Formula & Space group & Theory & Remark & Result \\
\hline
hexagonal Zr-Au-Zn compound ZrAuZn & P6$_3$/mmc, #194 & PBEsol & - & elastic Debye temperature 285.3 K \\
tetragonal Sr$_3$In$_2$O$_5$Se & P4/mmm, #123 & mTASK & doubtful & hole mass (harmonic mean over directions) 1.151 m_e \\